First-principles data

According to PBEsol+DMFT, MoTa3 (Cmcm, No. 63) (lattice parameters set to V3Mo values) has a theoretical VBM–CBM gap of 0.00 eV.